Task: estimate the DD-r²SCAN result for Y on Hf's site next to interstitial H in monoclinic HfO2 in P21/c (net spin 1 μB at charge +1 and 0 μB at charge 0) (remark: the host itself traps this carrier about as well).
Answer: transition level ε(+/0) measured from the VBM 0.77 eV and transition level ε(+/0) measured down from the CBM 5.81 eV

Q: What does r²SCAN+rVV10 give for an adatom of Ti on free-standing monolayer WSe2 (2H) under 2% biaxial compression (remark: the same atoms are lower as another defect; such values missed their lab check)?
A: The transition level ε(+/0) measured from the VBM is 0.91 eV, the transition level ε(+/0) measured down from the CBM is 0.86 eV, the vacuum-referenced (+1/0) charge transition level is -4.36 eV, the transition level ε(0/−) measured from the VBM is 1.97 eV, the transition level ε(0/−) measured down from the CBM is -0.20 eV and the vacuum-referenced (0/-1) charge transition level is -3.29 eV.

Q: What does DFT-HSE06 give for a Hf_Zn center in ordered Mg0.5Zn0.5Se in P-4m2 (ordered alloy) (remark: spin-orbit coupling matters here, and is left out; less sure for a partly filled d or f shell; the host's gap may be too narrow)?
A: The transition level ε(2+/+) measured from the VBM is 1.97 eV, the transition level ε(2+/+) measured down from the CBM is 0.97 eV, the transition level ε(+/0) measured from the VBM is 2.76 eV and the transition level ε(+/0) measured down from the CBM is 0.18 eV.

Q: What does DFT-r2SCAN give for the Al_Si–Se_Si pair in Si (net magnetization 0 μB (q = +1), 1 μB (q = 0)) (remark: this method missed its lab check)?
A: The transition level ε(+/0) measured from the VBM is 0.59 eV and the transition level ε(+/0) measured down from the CBM is 0.18 eV.

Q: What does DFT-HSE06 give for the Al_Si–V_C pair in 4H-SiC (lowest-energy structure taken separately for each charge) (remark: its two charges lie on unlike sites or axes; not checked against measurements)?
A: The transition level ε(+/0) measured from the VBM is 2.02 eV, the pressure coefficient of ε(+1/0) − EV is -3 meV/GPa and the rate of change with pressure of EC − ET for the (+1/0) level is 6 meV/GPa.

Task: estimate the DFT-r2SCAN result for a C_O center in ZnO (net magnetization 2 μB (q = 0), 1 μB (q = -1)) (remark: one charge would lose its carrier to a band; this method missed its lab check).
Answer: transition level ε(0/−) measured from the VBM 1.30 eV and transition level ε(0/−) measured down from the CBM -0.04 eV

Q: What does DFT-HSE06 give for the Mg_Si–Si_N pair in beta-Si3N4 (N site surrounded by 3 Si atoms averaging 1.74 Å away, m_tot(q = -1) = 0 μB, m_tot(q = -2) = 1 μB, q = -1 not in its ground-state configuration)?
A: The transition level ε(−/2−) measured from the VBM is 3.90 eV and the transition level ε(−/2−) measured down from the CBM is 1.87 eV.

Task: estimate the r²SCAN with HSE06 band edges result for an Ag_Nb center in ferroelectric LiNbO3 (remark: less sure for a partly filled d or f shell; the host's gap is unsure).
Answer: transition level ε(3−/4−) measured from the VBM 3.14 eV and transition level ε(3−/4−) measured down from the CBM 1.89 eV

Q: What does DD-RSH-CAM give for a Si_i center in ordered In0.25Al0.75P in P-43m (ordered alloy) (remark: a lower state may be missing; a charge may not be stable; this method missed its lab check)?
A: The transition level ε(−/2−) measured from the VBM is 2.42 eV and the transition level ε(−/2−) measured down from the CBM is 0.13 eV.

Task: estimate the G0W0@r²SCAN + r²SCAN relaxation energies result for an Au_i center in ordered Mg0.125Zn0.875Se in F-43m (ordered alloy) (remark: a lower state may be missing; spin-orbit coupling matters here, and is left out; less sure for a partly filled d or f shell; a charge may not be stable; the host's gap may be too narrow; not converged with the cell's size; not checked against measurements).
Answer: transition level ε(0/−) measured from the VBM 2.69 eV

Q: What does HISS give for a Ge_Hf center in ordered Hf0.5Zr0.5O2 in Pc (net magnetization 1 μB (q = +1), 0 μB (q = 0)) (remark: the host itself traps this carrier about as well; this method missed its lab check)?
A: The transition level ε(+/0) measured from the VBM is 1.19 eV and the transition level ε(+/0) measured down from the CBM is 5.31 eV.

Q: What does HISS give for a B_i center in α-quartz SiO2 (total spin moment of 1 μB in the 0 charge state and 0 μB in the -1 charge state, with a metastable structure in the 0 charge state) (remark: one charge is never the lowest (negative U); this method missed its lab check)?
A: The transition level ε(0/−) measured from the VBM is 5.02 eV and the transition level ε(0/−) measured down from the CBM is 3.96 eV.

Q: What does G0W0@r²SCAN + r²SCAN relaxation energies give for an Au_i center in paratellurite (TeO2) (remark: a lower state may be missing; spin-orbit coupling matters here, and is left out; less sure for a partly filled d or f shell; the carriers may be the host's own; a charge may not be stable; the host's gap may be too narrow; not converged with the cell's size; not checked against measurements)?
A: The transition level ε(2+/+) measured from the VBM is 1.02 eV.

Q: What does r²SCAN+rVV10 with HSE06 band edges give for Pb on Al's site in Al4Sb3As in P-43m (an ordered alloy) (remark: spin-orbit coupling matters here, and is left out; this method missed its lab check)?
A: The transition level ε(+/0) measured from the VBM is 1.00 eV and the transition level ε(+/0) measured down from the CBM is 0.42 eV.

Q: What does DFT-HSE06 give for the N_O–Si_La pair in A-type La2O3 (lowest-energy structure taken separately for each charge) (remark: not checked against measurements)?
A: The transition level ε(2+/0) measured from the VBM is 2.07 eV, the pressure coefficient of ε(+2/0) − EV is 2 meV/GPa and the rate of change with pressure of EC − ET for the (+2/0) level is 3 meV/GPa.

Task: estimate the DD-RSH-CAM result for an Au_i center in ordered GeSe0.25S0.75 in P-1 (ordered alloy) (remark: a lower state may be missing; spin-orbit coupling matters here, and is left out; less sure for a partly filled d or f shell; this method missed its lab check).
Answer: transition level ε(+/−) measured from the VBM 1.10 eV and transition level ε(+/−) measured down from the CBM 0.47 eV

Task: estimate the r²SCAN with HSE06 band edges result for an Au_Ga center in GaP (remark: spin-orbit coupling matters here, and is left out; less sure for a partly filled d or f shell).
Answer: transition level ε(0/−) measured from the VBM 0.70 eV, transition level ε(0/−) measured down from the CBM 1.56 eV, transition level ε(−/2−) measured from the VBM 1.24 eV and transition level ε(−/2−) measured down from the CBM 1.02 eV

Task: estimate the DFT-HSE06 result for a Ge_Zn center in ZnSe (lowest-energy structure taken separately for each charge) (remark: not checked against measurements).
Answer: transition level ε(+/0) measured from the VBM 1.27 eV, pressure coefficient of ε(+1/0) − EV 25 meV/GPa and rate of change with pressure of EC − ET for the (+1/0) level 47 meV/GPa

Task: estimate the r²SCAN with HSE06 band edges result for a Se_F center in rutile MgF2 in P4_2/mnm (remark: an unsure finite-size correction; the carriers may be the host's own; a charge may not be stable; the host's gap may be too narrow; this method missed its lab check).
Answer: transition level ε(4+/3+) measured from the VBM 0.84 eV and transition level ε(4+/3+) measured down from the CBM 8.63 eV

Q: What does DFT-r2SCAN give for the Ca_Y–Ge_Y pair in C-type Y2O3 (lowest-energy structure taken separately for each charge) (remark: its two charges lie on unlike sites or axes; not checked against measurements)?
A: The transition level ε(+/0) measured from the VBM is 0.26 eV, the pressure coefficient of ε(+1/0) − EV is -8 meV/GPa and the rate of change with pressure of EC − ET for the (+1/0) level is 35 meV/GPa.

Task: estimate the DFT-HSE06 result for Cl on Se's site beside a vacancy of Se across the layer in free-standing monolayer 2H-MoSe2 (remark: such values missed their lab check).
Answer: transition level ε(+/0) measured from the VBM 0.57 eV, transition level ε(+/0) measured down from the CBM 1.41 eV, vacuum-referenced (+1/0) charge transition level -5.16 eV, transition level ε(0/−) measured from the VBM 1.54 eV, transition level ε(0/−) measured down from the CBM 0.44 eV and vacuum-referenced (0/-1) charge transition level -4.19 eV

Q: What does r²SCAN+rVV10 give for an adatom of N on free-standing monolayer WSi2N4 (remark: an unsure charge correction; such values missed their lab check)?
A: The transition level ε(−/2−) measured from the VBM is 2.46 eV, the transition level ε(−/2−) measured down from the CBM is -0.22 eV and the vacuum-referenced (-1/-2) charge transition level is -2.75 eV.

Task: estimate the DFT-HSE06 result for a Br_O center in cubic Dy2O3 (remark: a lower state may be missing; a charge may not be stable; the host's gap may be too narrow; this method missed its lab check; 4f levels left out).
Answer: transition level ε(0/−) measured from the VBM 5.40 eV and transition level ε(0/−) measured down from the CBM 0.06 eV

Task: estimate the DFT-HSE06 result for the N_O defect in melt-quenched amorphous InGaZnO4 (quench rate: 270 K/ps) (O site, d(O–Ga) = 1.87, 1.92 Å, d(O–In) = 2.18 Å and d(O–Zn) = 2.22 Å in the defect-free cell) (remark: a learned potential made the glass; not checked against measurements, and a related check on crystals missed; one site in one model; may include the glass's own relaxation; includes a lasting rearrangement of the glass).
Answer: transition level ε(+/−) measured from the VBM 1.55 eV